Simulation summary

* pristine β-Si3N4(0001), Hf atom (bonded to 4 Cl, and to 3 N of the surface) of intact adsorbed HfCl4, θ = 0.67 nm⁻²: r2SCAN+rVV10 (remark: the surface is metastable, as it has a lower form; partly dissociated, with a bond stretched by over 18%) d_min(Hf–Cl) 2.38 angstrom, maximum bond distance r_max(Hf–Cl) 2.74 angstrom, Hf–N(surf) bond length 2.21 angstrom, perpendicular height above the outermost heavy atom of the adsorbate-free substrate 0.8 angstrom
* WSi2 (I4/mmm), free-standing 1.03 nm diameter [001] nanowire, 48 atoms per repeat, as W16Si32: DFT-r2SCAN (remark: not checked against measurements) energy per atom relative to the bulk crystal at 0 K 0.818 eV per atom, effective surface energy γ_eff at 0 K (excess energy per nominal area) 2.50 J/m²
* the aqueous cleavage of the Ge-O bond of GeH(GeH3)2-OH (a cluster model of germanium) by HCl, 3 further explicit waters, etchant at 1 mol/L, its parts already together, associative path: LC-ωPBE-D3(BJ)/SMD//B3LYP-D4 (remark: this method missed its lab check; the change with temperature is unreliable) log10(k_Eyring/s⁻¹) per bond at 80 °C with 1 mol/L pre-associated etchant 8.6
* 4H-SiC (P6_3mc, #186), P(C)-V(C), 4H polytype, charge +2, spin 1/2, on the quasi-cubic site of C and the quasi-cubic site of C, about C1 symmetry, nucleus: Si with 3 C at 1.83 to 1.87 Å, with the most spin: DFT-HSE06 (remark: the isotropic part lacks core polarization) weakest principal silicon-29 hyperfine coupling -77.7 MHz, intermediate-magnitude principal value of the ²⁹Si hyperfine tensor -79.6 MHz, ²⁹Si principal hyperfine coupling constant of largest magnitude -146 MHz
* clean (0001) surface of ruthenium, reaction MeSH → CH3S* + H* (MeSH = methanethiol), 1.01 nm² surface unit cell: r2SCAN+rVV10 (remark: this method missed its lab check on barriers) reaction barrier from the adsorbed state 0.17 eV, ETS relative to the separated reactants -1.63 eV
* a-Al2O3 with a surface OH coverage of 7.2 per nm², reaction [C2H3O2]* + MoCp2H2 → H* + [C2H3O2]MoH(C5H5)2* (MoCp2H2 = bis(cyclopentadienyl)dihydridomolybdenum) at a full inhibitor layer of acetic acid (bound by AcOH + OH* → C2H3O2* + H2O; 5.4 per nm²), 1.11 nm² surface unit cell: HSE06-D3(BJ)//r2SCAN+rVV10 (remark: not checked against measurements; a higher saddle may lie on the way; an unconfirmed saddle; one patch of a glass that a learned potential made; other bonds change too; the reference layer relaxed to a lower form; the slab has a lower form) ETS relative to the separated reactants 2.97 eV, reaction barrier from the adsorbed state 3.63 eV
* reaction NiCp2(g) + SiH3CH3(g) → NiSi(s) + 11/5 CpH(g) + 7/5 H2(g): optB88-vdW//rev-vdW-DF2 (remark: this method missed its lab check, putting depositions too far uphill) reaction energy (electronic) -1.00 eV, free energy of reaction, ΔGr, at 200 °C and a partial pressure of 1 bar for each gas -1.93 eV, free energy of reaction, ΔGr, at 300 °C and a partial pressure of 1 bar for each gas -2.11 eV, free energy of reaction, ΔGr, at 400 °C and a partial pressure of 1 bar for each gas -2.29 eV
* Y- and Ta-codoped o-HfO2 (Pca2₁), Y at 6.25% and Ta at 6.25% of the cation sublattice, (001) film, εxx = εyy = +2%, single SQS cell (Hf28Y2Ta2O64): DFT-PBEsol (remark: not checked against measurements) a-axis length 5.340 angstrom, lattice constant b 5.130 angstrom, c-axis lattice parameter 4.995 angstrom
* A15 InNb3, r2SCAN-relaxed structure: DFT-PBEsol (remark: the lattice has imaginary phonons at 295 K in one or more functionals) ρ₀λ product (constant mean free path approximation) 8.40 ×10⁻¹⁶ Ω m²
* A-type La2O3, Zr(La), charge +1, atom: O with 1 Zr at 2.24 Å, 4 La at 2.60 to 2.79 Å and 2 O at 2.76 to 2.81 Å, 2.2 Å from the defect: PBEsol ΔSCF on r2SCAN geometries (remark: such values missed their lab check) ΔEB(O 1s) relative to the same site in the perfect lattice 0.27 eV, O 1s BE shift referenced to the mean over O sites in the pristine host 0.01 eV
* Al3Ni2 (P-3m1, #164), H bound to the Al vacancy, lowest in energy of the symmetry-distinct Al sites: PBEsol on rescaled r2SCAN geometries (remark: not checked against measurements; includes the vacancy's move to another kind of site) log₁₀(N_vac/N_host) for a trapped H fraction of 0.5 at T = 100 °C -12.2, log₁₀(N_vac/N_host) for a trapped H fraction of 0.5 at T = 400 °C -7.4, log₁₀(N_vac/N_host) for a trapped H fraction of 0.5 at T = 800 °C -5.1
* reaction NiCp(NO)* → Ni(cyclo[CCHCHCHCH])(NO)* + H* on Si-terminated NiSi2(111): harmonic transition-state theory on optB88-vdW//rev-vdW-DF2 (remark: the same calculation in rev-vdW-DF2 missed its lab check on barriers; the barrier may be too low, as DFT didn't follow the whole path) log10(k1/s⁻¹), forward step, T = 200 °C 0.4, log10(k1/s⁻¹), forward step, T = 300 °C 2.6, log10(k1/s⁻¹), forward step, T = 400 °C 4.1, common logarithm of the rate constant of the back reaction in s⁻¹ per site, at 300 °C and unit coverages 0.0, log10 of the reactive uptake coefficient per gas-surface collision at T = 300 °C -0.3
* Y- and Ta-codoped o-ZrO2 (Pca2₁), Y at 3.12% and Ta at 3.12% of the cation sublattice, at zero stress, single quasirandom Zr30YTaO64 supercell without domain walls, tensor axes: 1 long axis, 3 along P (P = 0 in fluorite): r2SCAN+rVV10 (remark: not checked against measurements) piezoelectric tensor component d33 -2.7 pm/V, piezoelectric tensor component d31 -2.8 pm/V, piezoelectric tensor component d32 -3.0 pm/V, piezoelectric tensor component d15 -2.9 pm/V, piezoelectric tensor component d24 8.5 pm/V, substrate-clamped piezoelectric response d33,f along c -4.58 pm/V
* MoI3 adsorbed on Si-terminated hexagonal MoSi2(10-11): RPBE//rev-vdW-DF2 (remark: the same calculation in rev-vdW-DF2 missed its lab check; the surface itself rearranges; some starts fell apart, so it may be short-lived) adsorption energy E_ads (negative = bound) -2.59 eV, formation energy referenced to solid Mo and gas-phase HI and H2 -2.25 eV
* unsupported 4-cation-layer (001) slab cleaved from ferroelectric o-Hf0.5Zr0.5O2 (Pca21), slab with 2 O replaced per side in a 26 Å² cell (2 F per replaced atom), c as the polar axis, Hf planes alternating with Zr planes, positive/negative faces defined as cut: PBEsol on r2SCAN+rVV10 geometries (remark: not checked against measurements) parent-crystal ΔE vs. bulk monoclinic (P21/c) 55.8 meV per cation
* ScAl3 (Pm-3m, #221), vacancy-mediated Ge diffusion, on the Al sublattice, in a pair with one Al vacancy: PBEsol on r2SCAN geometries (remark: not checked against measurements) solute–vacancy binding energy (positive = attractive) 0.24 eV
* ZnO:F (P6_3mc, N_F = 8.8×10²⁰ cm⁻³, substitutional on 2.08% of the O sublattice), periodic dopants in charge state q = 0, undoped lattice parameters from r2SCAN, w/o SOC: LAK on r2SCAN geometries (remark: the same calculation in HSE06 missed its lab check) rigid-band optical mass m*_opt along c of the undoped crystal at matched electron density 0.427 m_0, optical effective mass for E ⊥ c (pure host, rigid bands, equal electron count) 0.443 m_0
* amorphous HfO2, reaction Hf-O + NH3 → Hf-NH2 + H-O of one molecule with one Hf-O bond, at one 2.2 Å bond picked as typical, with the attacked Hf bonded to 6 O, and the leaving O to 4 Hf at angles of 99°, 102° and 105° to the bond: rev-vdW-DF2 on r2SCAN+rVV10 geometries (remark: the same calculation in r2SCAN+rVV10 missed its lab check on reaction energies; a learned potential made the glass; other bonds change too; the search is unsure in glasses with a metal; the attacked bond doesn't fully break) reaction energy relative to the gas-phase molecule and the pristine glass (negative = exothermic) 1.96 eV
* gas-phase reaction SiH3CH2CHCH2 → CH3CHCH2 + SiH2: rev-vdW-DF2//PBE0-D3(BJ) (remark: the same calculation in ωB97M-V missed its lab check on main-group barriers) transition-state enthalpy relative to reactants at 298 K, one step 244.4 kJ/mol
* In2O3 (Ia-3) doped on O sites at an atomic ratio H/(H + O) = 4.17% (1.9×10²¹ cm⁻³), periodic dopants in charge state q = 0, undoped lattice parameters from r2SCAN, w/o SOC: DFT-r2SCAN (remark: not checked against measurements; the Fermi level is uncertain) Fermi level position above the CBM 1.196 eV
* amorphous In-Zn-O with In:Zn = 1:3, Zn atom (bonded to 4 O at 1.96 to 2.17 Å), quenched sample no. 4, free of defects: LAK on r2SCAN geometries (remark: such values missed their lab check; a learned potential made the glass) ⁶⁷Zn quadrupolar coupling constant C_Q 24.5 MHz
* Ru substituting for Al at the Σ3 (111)[1-10] symmetric tilt grain boundary in CsCl-type IrAl, one solute atom per 0.62 nm²: DFT-r2SCAN (remark: not checked against measurements) lowest segregation energy, referenced to a substitutional site in bulk IrAl (negative values favour segregation) -1.52 eV
* ZrO2:(Nb,N) in the polar Pca2₁ phase, 12.5% cation-site Nb and 6.25% anion-site N, at zero stress, single quasirandom Zr28Nb4O60N4 supercell without domain walls, tensor axes: 1 long axis, 3 along P (P = 0 in fluorite): DFT-r2SCAN (remark: not checked against measurements) piezoelectric tensor component d33 -1.1 pm/V, piezoelectric tensor component d31 -5.9 pm/V, piezoelectric tensor component d32 -3.4 pm/V, piezoelectric tensor component d15 -5.5 pm/V, piezoelectric tensor component d24 10.1 pm/V, substrate-clamped piezoelectric response d33,f along c -3.65 pm/V
* ZnGaInO4 (P2/m, #10), S(O), cations ordered, O site, first shell of 1 Ga + 3 In with mean distance 2.15 Å, m_tot = 1 μB at q = +1 and 0 μB at q = 0, metastable (not lowest-energy) state at q = +1: HISS (remark: one charge is never the lowest (negative U); such values missed their lab check) reorganization energy in charge state +1, from the optimized geometry of charge state 0 0.85 eV, Huang–Rhys factor in charge state +1, starting from the geometry of charge state 0 28, effective phonon energy ħΩ in charge state +1, along the +1/0 configuration coordinate 25 meV, reorganization energy in charge state 0, from the optimized geometry of charge state +1 1.17 eV, Huang–Rhys factor in charge state 0, starting from the geometry of charge state +1 35, effective phonon energy ħΩ in charge state 0, along the +1/0 configuration coordinate 29 meV
* gaseous MoBr2(CO), name: dibromo(carbonyl)molybdenum: ωB97M-V//ωB97X-D3(BJ) Mo 4d weight in the excess-electron MO of the relaxed anion 64 %, C 2p weight in the excess-electron MO of the relaxed anion 18 %, O 2p weight in the excess-electron MO of the relaxed anion 16 %, rms radius of the added electron's orbital at the anion equilibrium geometry 1.6 angstrom
* anatase TiO2 with 2 La for Ti and 1 W for Ti in 8 formula units, lowest arrangement found, stress-free, space group P1: DFT-PBEsol (remark: not checked against measurements; the anatase cell is probably only metastable; the anatase cell is partly reconstructed) frequency of the lowest optical mode at Γ in the 24-atom cell without LO-TO splitting 46 cm⁻¹, frequency of the highest zone-center optical mode (24 atoms per cell, no LO/TO splitting) 889 cm⁻¹
* gaseous ScH3⁺, doublet, rearranged, cation of: scandium trihydride: ωB97X-D3(BJ) Hirshfeld charge q(Sc) 1.02 e, Hirshfeld q_min(H) -0.18 e, highest net charge on an individual hydrogen atom from Hirshfeld population analysis 0.08 e, spin population (Hirshfeld) of the scandium atom 0.95, lowest Hirshfeld atomic spin density among the H atoms -0.01, max. Hirshfeld spin on any one H atom 0.03
* gas-phase oxidative addition MoCp(CO)(NO) + HCl → MoHCpCl(CO)(NO): transition-state theory with Eckart tunneling on ωB97M-V//ωB97X-D3(BJ) (ωB97X-V for some structures) (remark: this method missed its lab check on rates; in ωB97M-V at 300 °C it's limited by collisions, so only an upper bound; overstated, as the saddle lies below the reactants; may be far slower at low pressure) log10 of the reaction efficiency k/k_coll at 100 °C in the high-pressure limit 0.0, log10 of the reaction efficiency k/k_coll at 200 °C in the high-pressure limit 0.0, log10 of the reaction efficiency k/k_coll at 300 °C in the high-pressure limit 0.0, log10 of the reaction efficiency k/k_coll at 400 °C in the high-pressure limit 0.0
* beta-Ta2H (C222, #21), crystal structure from r²SCAN, cell edges a, b, c in order of increasing length: HSE06 + Boltzmann transport with a constant relaxation time (remark: the same calculation in r2SCAN missed its lab check on Hall coefficients for a constant mean free path) ordinary Hall coefficient R0 at 295 K in a weak field parallel to a (negative for electron-like carriers) 1.66 ×10⁻¹⁰ m³/C, low-field Hall coefficient R0 for H ∥ b at T = 295 K 0.832 ×10⁻¹⁰ m³/C, ordinary Hall resistivity per unit field ρH/B at 295 K for weak B along c (negative for electron-like conduction) 0.222 ×10⁻¹⁰ m³/C, low-field ordinary Hall constant at 295 K, averaged over field directions (positive if hole-like) 0.903 ×10⁻¹⁰ m³/C
* HCl(ads) on Cl-precovered Mo(110) with an Cl areal density of 5.3 × 10^14 cm⁻², 1.12 nm² surface supercell: RPBE//rev-vdW-DF2 (remark: the same calculation in rev-vdW-DF2 missed its lab check on clean surfaces; an adsorbed state may be short-lived) adsorption energy E_ads (negative = bound) 0.27 eV, ΔE_ads relative to the clean surface (positive = weaker adsorption) 0.21 eV
* amorphous SiO2 after drying, with 1.4 free OH/nm² and exposed, strained Si centers, F atom (in F2Hf; bonded to Hf; one of 2 alike) of reacted HfF4 (split into F2Hf (on O) and 2 × F (on Si)), θ = 0.69 nm⁻²: HSE06 ΔSCF on r2SCAN+rVV10 geometries (remark: not checked against measurements; one small patch, and a learned potential made the glass; the surface is metastable, as it has a lower form; other products may be lower) F 1s BE shift (reference: F attached to Hf in HfF4 vapor) -1.70 eV
* ligand exchange in water ([Fe(CN)(H2O)5]⁺ + CN⁻ ⇄ [Fe(CN)2(H2O)4] + H2O), ligand, in any protonation state: cyanide: r2SCAN-D4/SMD//B3LYP-D4 with no outer waters (remark: the same calculation in ωB97M-V/SMD missed its lab check; the method's mean absolute error on like measurements is 8.8 log units) base-10 logarithm of the binding constant K at 25 °C 8.4